Computed values

| formula | space group | system | theory | result |
|---|---|---|---|---|
| ZrTiV2Co4Si4 | Pm | - | MACE-MPA-0 (machine-learned potential) | enthalpy of formation -0.72 eV per atom |
| (11-20)-oriented w-boron nitride surface | - | 12.7 Å thick | non-SCC DFTB+LJ (tight binding) | surface formation energy 1.49 J/m2 |